Computed values

[HSE06 ΔSCF on r²SCAN geometries] zinc-blende GaAs (F-43m), Cl on As's site, charge 0, atom: Ga with 3 As at 2.40 to 2.44 Å and 1 Cl at 2.41 Å, 2.4 Å from the defect (remark: such values missed their lab check, which had only other elements; one k-point can split like atoms by about 0.3 eV): Ga 2p binding energy shift with respect to the pristine bulk = 0.51 eV
[HISS] Ga3≡As• dangling bond near the HfO₂/GaAs(110) interface, 0.9 Å into the GaAs from interface 1, the upper (110) face of GaAs against HfO2, Fermi level at the VBM of GaAs, against H2 molecules (remark: one site in one model; not checked against measurements): formation energy of the defect in charge state -1 relative to the same site passivated by hydrogen = 0.33 eV
[ωB97M-V/SMD//B3LYP-D4] the aqueous cleavage of the Si-Si bond of Si(SiH3)F2-SiH3 (a cluster model of silicon) by HF with HCl, 3 further explicit waters, etchant at 1 mol/L, its parts already together, associative path (remark: this method missed its lab check): Gibbs energy of activation at 25 °C taken as the largest increase from the reactants or any preceding minimum = 104.9 kJ/mol, log10 of the per-bond transition state theory rate in s⁻¹ at 25 °C with 1 M preformed etchant complex = -5.6
[LAK on r²SCAN geometries] GaAs (F-43m) at a substitutional Te doping level of 6.9×10²⁰ cm⁻³ (As-site dopant fraction x = 3.12%), periodic array of neutral dopants, at the undoped r2SCAN lattice, no spin-orbit coupling (remark: the same calculation in HSE06 missed its lab check): computed energy gap change of the dopant-free host with an equal number of excess electrons in a homogeneous neutralizing background = -0.007 eV
[transition-state theory on optB88-vdW//r²SCAN+rVV10] Si(100)-(2×1), with one H on each dimer atom, reaction Si-H* + HfCp2Cl2 → Si-Hf(C5H5)Cl2* + CpH (HfCp2Cl2 = dichlorobis(cyclopentadienyl)hafnium), 1.18 nm² cell, gas at 10 Pa (remark: r2SCAN+rVV10 missed its lab check on sticking probabilities; with estimated vibrations): log10(k/s⁻¹) from the adsorbed state at 250 °C = -7.7
[DFT-PBEsol] Sc-doped rutile TiO₂ with 2 Sc replacing Ti and 1 O vacancy per 8 formula units, lowest arrangement found, (110) film clamped to the lattice of MoO2, space group Cm, the ideal rutile cell's axes a ≤ b, single domain at 0 K and fixed strain (remark: the same calculation in r2SCAN+rVV10 missed its lab check; for one orientation of the dopants; undoped rutile TiO2 comes out much too soft): large-signal out-of-plane permittivity over ±1 MV/cm = 10.1, field-induced polarization perpendicular to the film at 1 MV/cm, for the stiffer field polarity = 0.81 μC/cm², electrostatic energy density stored at 1 MV/cm in the dielectrically stiffer direction along the film normal = 0.40 J/cm³
[r²SCAN+rVV10//rev-vdW-DF2] MoO2Cl adsorbed on Mo(110) (remark: the same calculation in rev-vdW-DF2 missed its lab check; some starts fell apart, so it may be short-lived): adsorption energy (negative values indicate binding) = -5.95 eV, energy of formation from Mo(s), HCl(g), H₂O(g) and H₂(g) = -4.00 eV
[PBEsol on r²SCAN geometries] interstitial Ru in amorphous HfAl₂O₅, mean over cells' lowest sites (remark: not checked against measurements; a learned potential made the glass; this method may prefer other sites): E(4+/3+) - E_VBM = 0.58 eV, E(3+/2+) - E_VBM = 0.92 eV
[LAK on r²SCAN geometries] non-crystalline Ga₂O₃, Ga atom (bonded to 4 O; 3.91 Å from the defect) at interstitial H (charge -1; as a hydroxyl; nearest metals Ga at 2.0 Å, Ga at 2.5 Å, Ga at 2.5 Å, Ga at 3.1 Å and Ga at 3.7 Å) (remark: such values missed their lab check; a learned potential made the glass; metals trap two of the electrons, and in HSE06 such forms are almost never as stable as charge +1): quadrupole interaction constant C_Q of the ⁷¹Ga nucleus = -19.3 MHz
[transition-state theory on r²SCAN+rVV10] clean ruthenium (0001) surface, reaction SiH3(NiPr2) → SiH2(NiPr2)* + H* (SiH3(NiPr2) = (diisopropylamino)silane) at a full inhibitor layer of butanethiol (bound by BuSH → C4H9S* + ½ H2; 5.7 per nm²), 1.57 nm² cell, gas at 10 Pa (remark: not checked against measurements; from a constrained structure, not a true saddle; the final products' energy is unknown; with estimated vibrations): log10 of the site-normalised net rate (s⁻¹) at 150 °C, parallel reactions not considered = -54.8, log10 of the site-normalised net rate (s⁻¹) at 250 °C, parallel reactions not considered = -44.5, log10 of the site-normalised net rate (s⁻¹) at 350 °C, parallel reactions not considered = -37.5
[DFT-HSE06] o-hafnium oxide (Pca2₁), oxygen vacancy (VO), charge +1, spin 1/2, on the O site with 3 Hf at a mean 2.10 Å, about C1 symmetry, nucleus: O with 4 Hf at 2.12 to 2.29 Å, 2.12 Å from the atom with the most spin (remark: the electron may be partly the host's own): ¹⁷O HFC principal value Aii (lowest in magnitude) = -10.1 MHz, ¹⁷O HFC principal value Aii (second largest in magnitude) = -10.2 MHz, oxygen-17 hyperfine interaction tensor eigenvalue farthest from zero = -16.0 MHz, core contribution to the ¹⁷O Fermi contact term = 1.35 MHz
[DFT-r2SCAN] amorphous In-Ga-Zn oxide (In:Ga:Zn = 4:1:1), O atom (bonded to 4 In; 3.12 Å from the defect) at an O vacancy holding one H (charge -1; as H on metal; the missing O was bonded to 2 In and 1 Ga; nearest metals In at 1.7 Å, In at 1.8 Å, In at 2.1 Å, In at 3.0 Å and In at 3.6 Å) (remark: such values missed their lab check; a learned potential made the glass; it may ionize in a larger cell; metals trap two of the electrons, and in HSE06 such forms are almost never as stable as charge +1): ¹⁷O quadrupolar coupling constant C_Q = -3.02 MHz, ηQ = 0.51
[r²SCAN+rVV10 on r²SCAN geometries] an extra Cu atom in amorphous Sc2O3, charge -1, Fermi level at mid-gap, mean over cells' lowest sites (remark: not checked against measurements; a learned potential made the glass): solution energy referenced to bulk Cu = 3.28 eV, E_sol (ref. free Cu atom) = -0.85 eV
[CCSD(T)//ωB97X-D3(BJ)] the gas-phase silylation AlF3 + SiH4 → Al(SiH3)F2 + HF (remark: not checked against measurements): enthalpy of reaction at 298 K = 166.8 kJ/mol
[HSE06 on r²SCAN+rVV10 geometries] wurtzite GaN with Ca on 8.33% of the cation sites and Ta on 4.17% of the cation sites, stress-free, one quasi-random Ga42Ca4Ta2N48 cell, lowest unconstrained path found for polarization reversal in 48 formula units: computed E_gap (at the transition state) = 2.72 eV
[rev-vdW-DF2] bare Cu(111), ordered monolayer of the sulfonic acid C12H26O3S (R-SO3H → RSO3* + ½ H2, R = dodecyl), 5.21 molecules per nm², 2 per cell: n(gauche) for the tail bonds = 0 per cell, mean number of adsorbate–substrate bonds = 2.5 per molecule, mean bonding distance between oxygen in the molecule and copper in the surface = 2.09 Å
[a collision-limit estimate on ωB97M(2)//PBE0-D3(BJ)] gas-phase reaction NiCl2(AsH3) → NiCl2 + AsH3 (remark: not checked against measurements): log₁₀ of the upper-bound high-pressure-limit rate coefficient in s⁻¹ at 200 °C = 7.7, log₁₀ of the upper-bound high-pressure-limit rate coefficient in s⁻¹ at 300 °C = 9.0, log₁₀ of the upper-bound high-pressure-limit rate coefficient in s⁻¹ at 400 °C = 9.9
[r²SCAN+rVV10] Si₀.₅Ge₀.₅(100) surface with OH on the Si atom and H on the Ge atom of every dimer, on alternating sides of the dimer row, etch step (*Ge)(*GeH)(*Si)Si(OH) + H2O(g) + H2O(g) → (*Ge)(*Si)Si(OH)2 + *GeH2 + H2O(g) (H2O breaking the Si-Ge dimer bond, with a second H2O as the proton's relay), at the Si that starts bonded to O at 1.66, Si at 2.36, Ge at 2.40 and Ge at 2.46 Å, whose 2.46 Å bond breaks, 1.22 nm² cell (remark: one random arrangement of the alloy): Δμz per cell (TS − initial surface, z pointing out of the surface) = 0.28 e Å, Hirshfeld charge on the reacting Si atom at the transition state = 0.28 e, Hirshfeld charge on the reacting Ge atom at the transition state = -0.08 e, change in outward dipole moment per cell after the reaction step and removal of any gaseous product, relative to the surface before the step = -0.05 e Å
[rev-vdW-DF2] solid Mg(C5Me5)2, molecular crystal, space group P21/c, 6 formula units per primitive cell: ρ = 1.084 g/cm³, lattice parameter along the unique axis = 12.310 Å
[DFT-r2SCAN] BN (F-43m), intrinsic stacking fault on (111), under 2% tensile biaxial strain in the plane (remark: not checked against measurements): fault energy per unit area = 261 mJ/m²
[harmonic transition-state theory on optB88-vdW//rev-vdW-DF2] decomposition of adsorbed Ti(NH₃)Cl to adsorbed TiCl and adsorbed NH₃ on N/Ti-terminated TiN(100) (remark: the same calculation in rev-vdW-DF2 missed its lab check on barriers): log10 of the rate constant of the forward reaction in s⁻¹ at 200 °C = 6.8, log10 of the rate constant of the forward reaction in s⁻¹ at 300 °C = 7.8, log10 of the rate constant of the forward reaction in s⁻¹ at 400 °C = 8.6, log10 of the reverse rate coefficient in s⁻¹ per surface site at 300 °C, for unit coverages of the reacting species = 10.7
[rev-vdW-DF2] H-elimination step SiH₂OCH(CH₂N(CH₃)₂)(CH₃)(ad) → SiHOCH(CH₂N(CH₃)₂)(CH₃)(ad) + H(ad) on the Ni/Si termination of NiSi(111) (remark: the barrier may be too low, as DFT didn't follow the whole path): dTS(Si-H), breaking bond = 2.17 Å, imaginary frequency of the transition state (magnitude, rigid slab) = 495 cm-1, Bader charge on the adsorbate in the transition state (net) = -0.06 e, E_ZPE(TS) − E_ZPE(IS) = -0.08 eV
[LC-ωPBE-D3(BJ)/SMD//B3LYP-D4 with no outer waters] aqueous conversion of [SbF4(H2O)]⁻ (distorted square pyramidal, singlet) to [SbF4]⁻ (seesaw, singlet), balanced by liquid water (remark: not checked against measurements): standard free energy change ΔG° at 25 °C = -18.8 kJ/mol
[DFT-r2SCAN] BAs (boron arsenide) (F4̄3m), in shear on (111) along [11-2], other stresses relaxed: strain perpendicular to the slip plane at a shear strain of 21% = 0.9 %, strain perpendicular to the slip plane at a shear strain of 24.5% = 1.0 %, strain perpendicular to the slip plane at a shear strain of 28% = 1.1 %, strain perpendicular to the slip plane at a shear strain of 31.5% = 1.1 %, strain perpendicular to the slip plane at a shear strain of 35% = 1.1 %, strain perpendicular to the slip plane at a shear strain of 38.5% = 1.2 %